Within binary-encounter-Bethe (BEB) theory on G0W0 levels//ωB97X-D3(BJ), gaseous SeMe(NHMe) (name: methyl(methylamido)selenium) (remark: not checked against measurements) is found to have an electron-impact ionization rate coefficient (Maxwellian electrons, kT = 2 eV) of 6.4e-16 m³/s, an electron-impact ionization rate coefficient (Maxwellian electrons, kT = 3 eV) of 4.1e-15 m³/s, an electron-impact ionization rate coefficient (Maxwellian electrons, kT = 5 eV) of 2.3e-14 m³/s and an electron-impact ionization rate coefficient (Maxwellian electrons, kT = 10 eV) of 1e-13 m³/s.
Within binary-encounter-Bethe (BEB) theory on Hartree-Fock orbitals with an ωB97M-V threshold, gaseous VCp2 (name: bis(cyclopentadienyl)vanadium) (remark: not checked against measurements) is found to have an electron-impact ionization rate coefficient (Maxwellian electrons, kT = 2 eV) of 1.4e-15 m³/s and an electron-impact ionization rate coefficient (Maxwellian electrons, kT = 3 eV) of 8.3e-15 m³/s.
gaseous Rh(hfac)(CO)2 (name: dicarbonyl(hexafluoroacetylacetonato)rhodium) was studied in binary-encounter-Bethe (BEB) theory on G0W0 levels//ωB97X-D3(BJ) (remark: not checked against measurements), where its electron-impact ionization rate coefficient (Maxwellian electrons, kT = 2 eV) equals 4.8e-16 m³/s, its electron-impact ionization rate coefficient (Maxwellian electrons, kT = 3 eV) equals 3.8e-15 m³/s, its electron-impact ionization rate coefficient (Maxwellian electrons, kT = 5 eV) equals 2.6e-14 m³/s and its electron-impact ionization rate coefficient (Maxwellian electrons, kT = 10 eV) equals 1.6e-13 m³/s.
Within binary-encounter-Bethe (BEB) theory on Hartree-Fock orbitals with an ωB97M-V threshold, gaseous Fe(NO)2 (name: dinitrosyliron) (remark: not checked against measurements; its ionization threshold is unsure; spin-contaminated) is found to have an electron-impact ionization rate coefficient (Maxwellian electrons, kT = 2 eV) of 2.6e-16 m³/s, an electron-impact ionization rate coefficient (Maxwellian electrons, kT = 3 eV) of 1.7e-15 m³/s, an electron-impact ionization rate coefficient (Maxwellian electrons, kT = 5 eV) of 9.8e-15 m³/s and an electron-impact ionization rate coefficient (Maxwellian electrons, kT = 10 eV) of 5.1e-14 m³/s.
Within binary-encounter-Bethe (BEB) theory on G0W0 levels//ωB97X-D3(BJ), gaseous SnMe3(NC4H8) (name: trimethyl(pyrrolidino)tin) (remark: not checked against measurements) is found to have an electron-impact ionization rate coefficient (Maxwellian electrons, kT = 2 eV) of 9e-16 m³/s, an electron-impact ionization rate coefficient (Maxwellian electrons, kT = 3 eV) of 6.5e-15 m³/s, an electron-impact ionization rate coefficient (Maxwellian electrons, kT = 5 eV) of 4e-14 m³/s and an electron-impact ionization rate coefficient (Maxwellian electrons, kT = 10 eV) of 2e-13 m³/s.
Within binary-encounter-Bethe (BEB) theory on G0W0 levels//ωB97X-D3(BJ), gaseous AsCl2(OtBu) (name: (tert-butoxy)dichloroarsine) (remark: not checked against measurements) is found to have an electron-impact ionization rate coefficient (Maxwellian electrons, kT = 2 eV) of 4.1e-16 m³/s, an electron-impact ionization rate coefficient (Maxwellian electrons, kT = 3 eV) of 4e-15 m³/s, an electron-impact ionization rate coefficient (Maxwellian electrons, kT = 5 eV) of 2.9e-14 m³/s and an electron-impact ionization rate coefficient (Maxwellian electrons, kT = 10 eV) of 1.6e-13 m³/s.
gaseous Ru(C2H4)(CO)3 (name: tricarbonyl(ethylene)ruthenium) was studied in binary-encounter-Bethe (BEB) theory on G0W0 levels//ωB97X-D3(BJ) (remark: not checked against measurements), where its electron-impact ionization rate coefficient (Maxwellian electrons, kT = 2 eV) equals 8.2e-16 m³/s, its electron-impact ionization rate coefficient (Maxwellian electrons, kT = 3 eV) equals 5.2e-15 m³/s, its electron-impact ionization rate coefficient (Maxwellian electrons, kT = 5 eV) equals 2.9e-14 m³/s and its electron-impact ionization rate coefficient (Maxwellian electrons, kT = 10 eV) equals 1.4e-13 m³/s.
Within binary-encounter-Bethe (BEB) theory on G0W0 levels//ωB97X-D3(BJ), gaseous Mn(OH)(hfac) (name: (hexafluoroacetylacetonato)(hydroxo)manganese) (remark: not checked against measurements) is found to have an electron-impact ionization rate coefficient (Maxwellian electrons, kT = 2 eV) of 2.4e-16 m³/s, an electron-impact ionization rate coefficient (Maxwellian electrons, kT = 3 eV) of 2.3e-15 m³/s, an electron-impact ionization rate coefficient (Maxwellian electrons, kT = 5 eV) of 1.8e-14 m³/s and an electron-impact ionization rate coefficient (Maxwellian electrons, kT = 10 eV) of 1.1e-13 m³/s.